compound & system & functional & remark & result \\
\hline
proton bonded to O at the 180° domain wall on (110) in polar orthorhombic (Pca2₁) HfO$_2$ & with the tetragonal pattern reversed and the polar layers in register, charge +1, defect at (0.25, 0.75, 0.25) of the non-polar parent's cell, 3-fold O site, one defect per 73 Å² of wall & PBEsol on r2SCAN+rVV10 geometries & not checked against measurements; uncorrected for its images' field, which can attract the wall & trapping energy of the defect at the domain wall, positive if attractive 0.153 eV; defect energy offset between the two domains, magnitude 0.000 eV \\
pair of Mg and Hf atoms, each substituting for Al, at the 180° domain wall on the (10$\bar{1}$0) plane of wurtzite AlN & the zigzag inversion boundary IDB*, charge 0, defect at (0.333, 0.667, 0) and (-0.333, 0.333, -0.5) of the non-polar parent's cell, one defect per 93 Å² of wall & LDA on r2SCAN+rVV10 geometries & not checked against measurements & trapping energy of the defect at the domain wall, positive if attractive 0.051 eV; defect energy offset between the two domains, magnitude 0.072 eV \\
AlN (wurtzite, V_Al + O_N pair at the 180° DW, wall plane (11$\bar{2}$0)) & the armchair inversion boundary, charge -2, defect at (0.333, 0.667, 0) and (0.333, 0.667, -0.5) of the non-polar parent's cell, one defect per 107 Å² of wall & HSE06 on r2SCAN+rVV10 geometries & not checked against measurements; the defect partly reverses its neighbours; uncorrected for its images' field, which can attract the wall & trapping energy of the defect at the domain wall, positive if attractive 0.257 eV; defect energy offset between the two domains, magnitude 0.843 eV \\
La-doped 180° (010) domain wall (La on the Hf site) in the polar orthorhombic Pca2_1 phase of HfO$_2$ & with the tetragonal pattern kept and the polar layers in register, at -1% biaxial strain across the polar axis, charge -1, defect at (0, 0, 0) of the non-polar parent's cell, one defect per 53 Å² of wall & r2SCAN+rVV10 & not checked against measurements; the wall slides freely from some places; uncorrected for its images' field, which can attract the wall & trapping energy of the defect at the domain wall, positive if attractive 0.296 eV \\
Mg-for-Zn substitution at the (11$\bar{2}$0) 180° domain wall of wurtzite-structure ZnO & the armchair inversion boundary, charge 0, one defect per 116 Å² of wall & LDA on r2SCAN+rVV10 geometries & not checked against measurements & trapping energy of the defect at the domain wall, positive if attractive 0.013 eV; defect energy offset between the two domains, magnitude 0.000 eV \\
Y-doped 180° (010) domain wall (Y on the Hf site) in the polar orthorhombic Pca2_1 phase of HfO$_2$ & with the tetragonal pattern reversed and the polar layers in register, which is locally Pbca, charge -1, defect at (0, 0, 0) of the non-polar parent's cell, one defect per 53 Å² of wall & HSE06 on r2SCAN+rVV10 geometries & not checked against measurements; uncorrected for its images' field, which can attract the wall & trapping energy of the defect at the domain wall, positive if attractive 0.043 eV; defect energy offset between the two domains, magnitude 0.002 eV \\
Al in place of Hf paired with a vacancy of O at the 180° domain wall on (010) in polar orthorhombic (Pca21) HfO2 & with the tetragonal pattern reversed and the polar layers in register, which is locally Pbca, charge +1, defect at (0, 0, 0) and (-0.25, -0.25, 0.25) of the non-polar parent's cell, 3-fold O site, one defect per 53 Å² of wall & r2SCAN+rVV10 & not checked against measurements; the wall slides freely from some places; uncorrected for its images' field, which can attract the wall & trapping energy of the defect at the domain wall, positive if attractive 0.031 eV \\
Sc in place of Al at the 180° domain wall on (21-30) in wurtzite AlN & an IDB* with a kink every 2½ cells, whose step moves those kinks, at +2% biaxial strain across the polar axis, charge 0, one defect per 82 Å² of wall & HSE06 on r2SCAN+rVV10 geometries & not checked against measurements & trapping energy of the defect at the domain wall, positive if attractive 0.127 eV; defect energy offset between the two domains, magnitude 0.000 eV \\